Calculations on Cd3Hg2Te5 (Imm2) with DFT-PBEsol yield a computed band gap of 0.00 eV.
Calculations on tetragonal LaAuGa6 (No. 123) (under an applied pressure of 10 GPa) with optB88-vdW yield a DOS within ~0.2 eV of EF of 0.264 states/eV per atom.
Calculations on monoclinic MnF2Cl2 (No. 13) (under an applied pressure of 4.5 GPa) with PBEsol+SOC yield a net magnetization of 0.60 μ_B/atom.
Calculations on tetragonal ZrPd2Zn (No. 139) with MACE-MPA-0 (machine-learned potential) yield a polycrystalline shear modulus in the Voigt-Reuss-Hill approximation of 43.47 GPa, a polycrystalline Young's modulus (Hill) of 118.2 GPa, a single-crystal elastic constant C11 of 167.4 GPa, a single-crystal elastic constant C12 of 113.5 GPa, a single-crystal elastic constant C13 of 131.5 GPa and a single-crystal elastic constant C33 of 187.8 GPa.
Calculations on tetragonal SrPtGe3 (No. 107) with optB88-vdW yield a volume per atom of 21.7 Å³/atom.
With DFT-HSE06, we obtain for Zn2AuCu (P4/mmm) (on the lattice of Pt2AuCu) a DOS within ~0.2 eV of EF of 0.252 states/eV per atom and an average vF of 11.29 10⁵ m/s.
With DFT (LDA), we obtain for hexagonal CoSi (No. 194) a DOS within ~0.2 eV of EF of 0.470 states/eV per atom, an average vF of 5.610 10⁵ m/s and a total-energy difference E − E_P213 of 265.5 meV/atom.
Calculations on rhombohedral RbPtF6 (No. 166) with DFT-PBEsol (remark: doubtful: the cell's symmetry or starting geometry may have kept it from a lower structure) yield a DOS within ~0.2 eV of EF of 1.522 states/eV per atom.
Calculations on tetragonal Mn2P (No. 140) (sheared by +1.2% between the [001] and [110] axes) with PBEsol+DMFT yield a long-time d-shell moment in the paramagnet (maximum over sites) of 0.741 μ_B, a maximum short-time (τ = 0) d-shell moment of 2.077 μ_B and a quasiparticle mass enhancement factor m*/mb of 1.862.
With DFT-HSE06, we obtain for delafossite AgAlO2 (No. 166) (-1.6% (0001) biaxial strain) a computed Eg^dir of 4.166 eV.
With PET-OMat-S (machine-learned potential), we obtain for tetragonal TiRhAl5 (No. 123) a volume per atom of 16.3 Å³/atom.
Calculations on LaIrSn3 (I4mm) with DFT-PBEsol yield a DOS within ~0.2 eV of EF of 0.349 states/eV per atom, a polycrystalline shear modulus in the Voigt-Reuss-Hill approximation of 26.02 GPa, a polycrystalline Young's modulus (Hill) of 71.15 GPa, a single-crystal elastic constant C11 of 146.8 GPa, a single-crystal elastic constant C12 of 50.78 GPa and a single-crystal elastic constant C13 of 67.65 GPa.
With WC, we obtain for cubic Sn3AuN (No. 221) (remark: doubtful) a DOS within ~0.2 eV of EF of 0.693 states/eV per atom.
With PBEsol+DMFT, we obtain for tetragonal V2Ir3Al (No. 123) a long-time d-shell moment in the paramagnet (maximum over sites) of 0.333 μ_B, a maximum short-time (τ = 0) d-shell moment of 1.866 μ_B and a quasiparticle mass enhancement factor m*/mb of 1.268.
With HSE03, we obtain for monoclinic In4AlSb2P3 (No. 8) a volume per atom of 28.0 Å³/atom.
With G0W0+BSE, we obtain for trigonal MgH2CdO2Cl2 (No. 156) an electron–hole binding energy of the lowest direct excitonic state of 0.803 eV and a n at 589 nm including e–h interaction of 1.759.